formula, symmetry, method, result
AlGa2Sr8, "C2/m, No. 12", r²SCAN, mean Bader atomic volume of strontium 27.8 Å^3; mean Bader atomic volume of gallium 65.1 Å^3; mean Bader atomic volume of aluminum 75.0 Å^3
V2Nb3B6, "Cmmm, No. 65", r²SCAN, mean Bader atomic volume of niobium 12.1 Å^3; mean Bader atomic volume of vanadium 9.6 Å^3; mean Bader atomic volume of boron 9.1 Å^3
Co2LaAs2, "I4/mmm, No. 139", r²SCAN, mean Bader atomic volume of lanthanum 21.1 Å^3; mean Bader atomic volume of cobalt 12.7 Å^3; mean Bader atomic volume of arsenic 19.9 Å^3
PuAgAc2O8, "P-1, No. 2", r²SCAN, mean Bader atomic volume of silver 17.0 Å^3; mean Bader atomic volume of actinium 22.0 Å^3; mean Bader atomic volume of plutonium 13.5 Å^3; mean Bader atomic volume of oxygen 14.4 Å^3
Co2PbRbCl8, "R-3, No. 148", r²SCAN+U+rVV10, mean Bader atomic volume of rubidium 29.2 Å^3; mean Bader atomic volume of lead 21.8 Å^3; mean Bader atomic volume of cobalt 12.5 Å^3; mean Bader atomic volume of chlorine 30.8 Å^3
UY2Cs3Se6, "C2/m, No. 12", r²SCAN+rVV10, mean Bader atomic volume of cesium 37.2 Å^3; mean Bader atomic volume of yttrium 15.6 Å^3; mean Bader atomic volume of uranium 22.9 Å^3; mean Bader atomic volume of selenium 37.9 Å^3
Cu2K2Cl5, "Ima2, No. 46", r²SCAN+U+rVV10, mean Bader atomic volume of potassium 20.4 Å^3; mean Bader atomic volume of copper 13.4 Å^3; mean Bader atomic volume of chlorine 29.9 Å^3
Ti2S, Pnnm, r²SCAN, mean Bader atomic volume of titanium 12.4 Å^3; mean Bader atomic volume of sulfur 18.9 Å^3
Cu4RuSc, "F-43m, No. 216", r²SCAN, mean Bader atomic volume of scandium 10.1 Å^3; mean Bader atomic volume of ruthenium 19.3 Å^3; mean Bader atomic volume of copper 12.4 Å^3
AmCu2Ba2TlO7, "Pmm2, No. 25", r²SCAN+U, mean Bader atomic volume of thallium 19.6 Å^3; mean Bader atomic volume of barium 22.3 Å^3; mean Bader atomic volume of copper 10.1 Å^3; mean Bader atomic volume of americium 15.9 Å^3; mean Bader atomic volume of oxygen 13.0 Å^3
AlMn2Ba2F11, "P32, No. 145", r²SCAN+U, mean Bader atomic volume of barium 24.0 Å^3; mean Bader atomic volume of manganese 10.3 Å^3; mean Bader atomic volume of aluminum 3.0 Å^3; mean Bader atomic volume of fluorine 14.1 Å^3
AgMg2Sc, "Cmcm, No. 63", r²SCAN, mean Bader atomic volume of scandium 15.6 Å^3; mean Bader atomic volume of magnesium 11.1 Å^3; mean Bader atomic volume of silver 43.3 Å^3